Computed values

AsF5 (space group I4/m)
functional: r2SCAN+rVV10
m*_DOS (electrons): 0.98 m₀
effective density of states for electrons at T = 300 K: 2.4e+19 cm^-3
mh: 34 m₀
hole DOS mass mdh: 43 m₀
effective DOS Nv (T = 300 K): 7.1e+21 cm^-3
energy offset between the first and second valence bands: 0.39 eV

MnSb4O12 (space group P1)
functional: r2SCAN+U
m*_DOS (electrons): 6.5 m₀
effective density of states for electrons at T = 300 K: 4.1e+20 cm^-3
energy offset of the next same-spin conduction band: 0.07 eV
mh: 7.8 m₀
hole DOS mass mdh: 9.2 m₀
effective DOS Nv (T = 300 K): 7e+20 cm^-3

Ag2HgSnS4 (space group Pmn21)
functional: r2SCAN+rVV10
m*_DOS (electrons): 0.089 m₀
effective density of states for electrons at T = 300 K: 6.7e+17 cm^-3
energy offset of the second conduction band from the first: 1.17 eV
mh: 0.70 m₀
hole DOS mass mdh: 1.0 m₀
effective DOS Nv (T = 300 K): 2.6e+19 cm^-3

K4TlBr5 (space group I4/m)
functional: r2SCAN+rVV10
m*_DOS (electrons): 4.6 m₀
effective density of states for electrons at T = 300 K: 2.5e+20 cm^-3
energy offset of the second conduction band from the first: 0.34 eV
mh: 0.93 m₀
hole DOS mass mdh: 4.4 m₀
effective DOS Nv (T = 300 K): 2.3e+20 cm^-3

Ca2PuO5 (space group C2/c)
functional: r2SCAN meta-GGA
m*_DOS (electrons): 12 m₀
effective density of states for electrons at T = 300 K: 1.1e+21 cm^-3
energy offset of the next same-spin conduction band: 0.00 eV
hole DOS mass mdh: 31 m₀
effective DOS Nv (T = 300 K): 4.3e+21 cm^-3
energy separation to the next valence band of the same spin: 0.00 eV

KCaAlF6 (space group Imma)
functional: r2SCAN meta-GGA
m*_DOS (electrons): 0.58 m₀
effective density of states for electrons at T = 300 K: 1.1e+19 cm^-3
energy offset of the second conduction band from the first: 1.53 eV
mh: 16 m₀
hole DOS mass mdh: 15 m₀
effective DOS Nv (T = 300 K): 1.4e+21 cm^-3

CuSbS2 (space group Cc)
functional: r2SCAN meta-GGA
m*_DOS (electrons): 2.0 m₀
effective density of states for electrons at T = 300 K: 7e+19 cm^-3
energy offset of the second conduction band from the first: 0.26 eV
mh: 1.9 m₀
hole DOS mass mdh: 3.1 m₀
effective DOS Nv (T = 300 K): 1.4e+20 cm^-3

CaGdON (space group P4/mmm)
functional: r2SCAN meta-GGA
m*_DOS (electrons): 0.12 m₀
effective density of states for electrons at T = 300 K: 1e+18 cm^-3
energy offset of the next same-spin conduction band: 2.73 eV
separation between Ec↑ and Ec↓: 0.66 eV
mh: 0.21 m₀
hole DOS mass mdh: 0.40 m₀